CuMoO4-III (P-1) | Meep, on r²SCAN+U with the gap of HSE06 | ER of the wire-grid polarizer (WGP) at 193 nm 27.7 dB | transmission of the wire grid at 193 nm 28 %
Hg3Te2S (Imm2, orthorhombic) | Meep, on r²SCAN+rVV10 | ER of the wire-grid polarizer (WGP) at 193 nm 24.0 dB | transmission of the wire grid at 193 nm 29 %
Zn7CrSn4N12 (Pmn2_1, orthorhombic), gap: HSE06, wavelength: 193, period: 100, width: 30, height: 150 | Meep, on r²SCAN with the gap of HSE06 | ER of the wire-grid polarizer (WGP) at 193 nm 41.8 dB | transmission of the wire grid at 193 nm 27 %
Zn7Mn9S16 (P-4, tetragonal), gap: HSE06, wavelength: 193, period: 100, width: 30, height: 150 | Meep, on r²SCAN with the gap of HSE06 | ER of the wire-grid polarizer (WGP) at 193 nm 42.2 dB | transmission of the wire grid at 193 nm 26 %
Li3PSe4 (Pmn21) | Meep, on r²SCAN+rVV10 with the gap of HSE06 | ER of the wire-grid polarizer (WGP) at 193 nm 25.0 dB | transmission of the wire grid at 193 nm 33 %
La3BiPd4O10 (Pm, monoclinic), gap: G0W0, wavelength: 193, period: 100, width: 30, height: 150 | Meep, on r²SCAN with the gap of G0W0 from r²SCAN | ER of the wire-grid polarizer (WGP) at 193 nm 38.8 dB | transmission of the wire grid at 193 nm 25 %
Zn3In8Sn3N14 (P2_1, monoclinic) | Meep, on r²SCAN+rVV10 with the gap of HSE06 | ER of the wire-grid polarizer (WGP) at 193 nm 51.4 dB
GaHfNbO6 (P2_1/c, monoclinic) | Meep, on r²SCAN with the gap of HSE06 | ER of the wire-grid polarizer (WGP) at 193 nm 37.7 dB | transmission of the wire grid at 193 nm 18 %
Ga2Al4S9 (Cc, monoclinic) | Meep, on r²SCAN with the gap of HSE06 | ER of the wire-grid polarizer (WGP) at 193 nm 38.2 dB | transmission of the wire grid at 193 nm 17 %
BiScCl6 (R3), gap: HSE06, wavelength: 193, period: 100, width: 30, height: 200 | Meep, on r²SCAN with the gap of HSE06 | ER of the wire-grid polarizer (WGP) at 193 nm 55.9 dB | transmission of the wire grid at 193 nm 19 %
MgGaON (Pca2_1, orthorhombic) | Meep, on r²SCAN with the gap of HSE06 | ER of the wire-grid polarizer (WGP) at 193 nm 10.1 dB | transmission of the wire grid at 193 nm 54 %
Tl2SnI6 (Fm-3m, cubic) | Meep, on r²SCAN with the gap of HSE06 | ER of the wire-grid polarizer (WGP) at 193 nm 14.6 dB | transmission of the wire grid at 193 nm 26 %